Calculated properties

Crystal	Case	Method	Remark	Result
H$_{2}$S adsorbed on silicon (100)-(2×1) terminated with one H per dimer atom	non-dissociative adsorption, θ = 0.85 nm⁻²	r2SCAN+rVV10	-	net Bader charge on the adsorbate 0.00 e; vacuum level shift on adsorption -0.06 eV
Ta(NtBu)(NEt2)3 adsorbed on bare Mo(110)	coverage 0.65 per nm², intact	r2SCAN+rVV10	-	net Bader charge on the adsorbate -1.10 e; work function change on adsorption -1.70 eV
MeOH adsorbed on bare Si0.5Ge0.5(100), with buckled dimers (p(2×2))	non-dissociative adsorption, θ = 0.82 nm⁻²	r2SCAN+rVV10	one random arrangement of the alloy	net Bader charge on the adsorbate -0.06 e; vacuum level shift on adsorption -0.60 eV
Al(N(CH3)2)Br adsorbed on Al-terminated γ-TiAl(110)	-	rev-vdW-DF2	-	net Bader charge on the adsorbate -0.70 e; work function change on adsorption (one adsorbate per 1.37 nm²) -0.07 eV; highest harmonic wavenumber of the adsorbate 2986 cm-1
SiMe4 adsorbed on a free sheet of graphene	non-dissociative adsorption, θ = 0.77 nm⁻²	r2SCAN+rVV10	-	net Bader charge on the adsorbate 0.00 e; work function change on adsorption 0.03 eV
ZrCp2Cl2 adsorbed on bare Cu(111)	non-dissociative adsorption, θ = 1.14 nm⁻²	r2SCAN+rVV10	-	net Bader charge on the adsorbate -0.18 e; work function change on adsorption -1.91 eV
SiH$_{2}$ adsorbed on α-cristobalite SiO$_{2}$(101) with 2.4 –OSi(CH3)3 and 2.4 –OH per nm²	non-dissociative adsorption, θ = 0.61 nm⁻²	r2SCAN+rVV10	distant slab atoms move, so it may depend on the cell's size; one of several forms of this termination; at best metastable, as a reacted form is lower in r2SCAN+rVV10	net Bader charge on the adsorbate 0.11 e; vacuum level shift on adsorption 0.23 eV
Ru(Me-amd)(CO)2 adsorbed on Ru(0001)	Me-amd: N,N'-dimethylacetamidinate	rev-vdW-DF2	-	net Bader charge on the adsorbate -0.88 e; work function change on adsorption (one adsorbate per 1.59 nm²) -0.60 eV; highest harmonic wavenumber of the adsorbate 3038 cm-1
boron adatom on the (111) surface of nickel	-	rev-vdW-DF2	-	net Bader charge on the adsorbate 0.09 e; work function change on adsorption (one adsorbate per 0.85 nm²) 0.06 eV; highest harmonic wavenumber of the adsorbate 561 cm-1
SiH2(NMe2)2 adsorbed on hydroxylated α-Al2O3(0001), with 15.3 bridging OH per nm²	non-dissociative adsorption, θ = 0.73 nm⁻²	r2SCAN+rVV10	-	net Bader charge on the adsorbate 0.04 e; vacuum level shift on adsorption -0.15 eV
cyclo[CH$_{2}$CH$_{2}$CH$_{2}$CH$_{2}$CH] adsorbate on the Ni-terminated δ-Ni$_{2}$Si(100) facet (axes b < a < c)	-	rev-vdW-DF2	-	net Bader charge on the adsorbate -0.06 e; work function change on adsorption (one adsorbate per 1.05 nm²) -0.91 eV; highest harmonic wavenumber of the adsorbate 3032 cm-1
AlH$_{2}$(N(CH$_{3}$)$_{3}$)* on mixed Al/Co-terminated CoAl(110)	-	rev-vdW-DF2	-	net Bader charge on the adsorbate 0.69 e; work function change on adsorption (one adsorbate per 0.91 nm²) -2.67 eV; highest harmonic wavenumber of the adsorbate 3045 cm-1
BC on Si-terminated NiSi$_{2}$(111)	-	rev-vdW-DF2	-	net Bader charge on the adsorbate -1.80 e; work function change on adsorption (one adsorbate per 1.15 nm²) 0.06 eV; highest harmonic wavenumber of the adsorbate 1322 cm-1
atomic Cl adsorbed on GaN(10-10), with one OH on each top Ga and one H on each top N	coverage 1.01 per nm²	r2SCAN+rVV10	-	net Bader charge on the adsorbate -0.30 e; vacuum level shift on adsorption 0.38 eV; magnitude of the adsorbate's Hirshfeld spin moment 0.61 μB
Al(CH3)Cp adsorbed on Al-terminated RuAl(100)	-	rev-vdW-DF2	-	net Bader charge on the adsorbate -1.08 e; work function change on adsorption (one adsorbate per 1.07 nm²) 0.06 eV; highest harmonic wavenumber of the adsorbate 3072 cm-1
CCH$_{2}$CH$_{2}$CCCHCHC* on O-precovered Ir(111), 5.8 O nm⁻²	supercell area of 1.03 nm²	rev-vdW-DF2	the layer rearranges into a higher form than its reference, and a lower one may exist	net Bader charge on the adsorbate -0.57 e; work function change on adsorption -1.38 eV; highest harmonic wavenumber of the adsorbate 3096 cm-1
CH$_{2}$NH$_{2}$ on the Ni/Si-terminated (111) surface of NiSi	-	rev-vdW-DF2	-	net Bader charge on the adsorbate -0.64 e; work function change on adsorption (one adsorbate per 1.16 nm²) -0.89 eV; highest harmonic wavenumber of the adsorbate 3363 cm-1
Ti(CH3C(CH3)O) adsorbed on Si-terminated C54-TiSi2(111)	-	rev-vdW-DF2	-	net Bader charge on the adsorbate 0.67 e; work function change on adsorption (one adsorbate per 1.36 nm²) -0.22 eV; highest harmonic wavenumber of the adsorbate 3024 cm-1
N* on clean Ta(110)	at an adsorbate coverage of 0.81 per square nanometre	r2SCAN+rVV10	-	net Bader charge on the adsorbate -1.73 e; work function change on adsorption -0.07 eV; magnitude of the adsorbate's Hirshfeld spin moment 0.00 μB
Ti(N(CH3)2)Cp adsorbed on N/Ti-terminated TiN(100)	-	rev-vdW-DF2	-	net Bader charge on the adsorbate 0.04 e; work function change on adsorption (one adsorbate per 1.07 nm²) -0.02 eV; highest harmonic wavenumber of the adsorbate 3150 cm-1
(benzene)(1,3-cyclohexadiene)ruthenium adsorbed on bare Cu2O(111)	coverage 0.81 per nm², intact	r2SCAN+rVV10	partly dissociated, with a bond stretched by over 18%	net Bader charge on the adsorbate 0.11 e; vacuum level shift on adsorption -0.90 eV
Ru(CO)$_{3}$ on the Ru/Si-terminated CsCl-type RuSi(110) surface	-	rev-vdW-DF2	-	net Bader charge on the adsorbate -0.68 e; work function change on adsorption (one adsorbate per 0.97 nm²) 0.57 eV; highest harmonic wavenumber of the adsorbate 1996 cm-1
NMe3 adsorbed on β-Si3N4(0001) with 6.0 NH2 and 6.0 NH per nm²	non-dissociative adsorption, θ = 0.67 nm⁻²	r2SCAN+rVV10	-	net Bader charge on the adsorbate 0.01 e; vacuum level shift on adsorption -0.18 eV
AlEt3 adsorbed on a free monolayer of h-BN	non-dissociative adsorption, θ = 0.74 nm⁻²	r2SCAN+rVV10	-	net Bader charge on the adsorbate -0.02 e; vacuum level shift on adsorption 0.17 eV
CH$_{3}$CNCH$_{3}$ on the Al/Sc-terminated (111) surface of Al$_{3}$Sc	-	rev-vdW-DF2	-	net Bader charge on the adsorbate -1.37 e; work function change on adsorption (one adsorbate per 1.16 nm²) -0.59 eV; highest harmonic wavenumber of the adsorbate 3002 cm-1
CH3CHOH adsorbed on Rh(111) precovered with 6.0 Cl per nm²	1.01 nm² cell	rev-vdW-DF2	-	net Bader charge on the adsorbate 0.03 e; work function change on adsorption -0.20 eV; highest harmonic wavenumber of the adsorbate 3180 cm-1
2,2,6,6-tetramethyl-3,5-heptanedione (enol) adsorbed on amorphous HfO2 with 6.7 OH per nm²	non-dissociative adsorption, θ = 0.42 nm⁻²	r2SCAN+rVV10	one small patch, and a learned potential made the glass	net Bader charge on the adsorbate -0.02 e; vacuum level shift on adsorption -0.45 eV
atomic Cl adsorbed on Si-terminated tetragonal MoSi2(112) precovered with 19.4 Mo per nm²	1.24 nm² cell	rev-vdW-DF2	the surface itself rearranges; the layer rearranges into a lower form than its reference	net Bader charge on the adsorbate -0.59 e; work function change on adsorption 0.32 eV; highest harmonic wavenumber of the adsorbate 272 cm-1
OH over fluorinated rutile TiO$_{2}$(110) bearing F at 5.2 nm⁻² in terminal and 5.2 nm⁻² in bridging sites	non-dissociative adsorption, θ = 0.87 nm⁻²	r2SCAN+rVV10	a self-trapped state could be lower; the gap nearly closes, so it's sensitive to the cell and method; the surface is metastable, as it has a lower form; a bond of the surface opens	net Bader charge on the adsorbate -0.58 e; vacuum level shift on adsorption -0.22 eV; magnitude of the adsorbate's Hirshfeld spin moment 0.00 μB
atomic F adsorbed on hydroxylated monoclinic ZrO2(001), with 7.5 bridging OH per nm²	coverage 0.93 per nm²	r2SCAN+rVV10	a bond of the surface opens	net Bader charge on the adsorbate -0.78 e; vacuum level shift on adsorption 0.02 eV; magnitude of the adsorbate's Hirshfeld spin moment 0.00 μB
atomic Cl adsorbed on hydroxylated hexagonal La2O3(0001), with 10.0 OH per nm²	at an adsorbate coverage of 0.83 per square nanometre	r2SCAN+rVV10	one of several forms of this termination; the surface is metastable, as it has a lower form	net Bader charge on the adsorbate -0.79 e; vacuum level shift on adsorption 1.05 eV; magnitude of the adsorbate's Hirshfeld spin moment 0.00 μB
OOH* on Pt(111)	-	rev-vdW-DF2	some starts fell apart, so it may be short-lived	net Bader charge on the adsorbate -0.33 e; work function change on adsorption (one adsorbate per 1.29 nm²) -0.12 eV; highest harmonic wavenumber of the adsorbate 3441 cm-1